Simulation summary

crystal  system  theory  remark  lg(k_f/s⁻¹) at 200 °C, site-normalised, unit coverages  lg(k_f/s⁻¹) at 300 °C, site-normalised, unit coverages  lg(k_f/s⁻¹) at 400 °C, site-normalised, unit coverages
reaction Ru(cymene)(chd)* + O* → Ru(cyclo[C(C(CH3)2)CHCHC(CH3)CHCH])(chd)* + OH* on Ru(0001)  chd: 1,3-cyclohexadiene, cymene: p-cymene  harmonic transition-state theory on optB88-vdW//rev-vdW-DF2  the same calculation in rev-vdW-DF2 missed its lab check on barriers  -1.5  1.1  2.9